r2SCAN on HSE06 geometries run on 4H-SiC, substitutional Ir on the Si site (Ir_{Si}), 4H polytype, charge -1, spin 1, on the hexagonal site of Si, about Cs symmetry, nucleus: C with 3 Si at 1.84 Å and 1 Ir at 2.08 Å, 2.08 Å from the atom with the most spin (remark: the ground state is unsure; in a test radical the isotropic part was over 25% off the all-electron value) finished: carbon-13 contact hyperfine coupling = 18.1 MHz, anisotropic ¹³C HFC A_aniso (A∥ = A_iso + 2A_aniso) = 5.66 MHz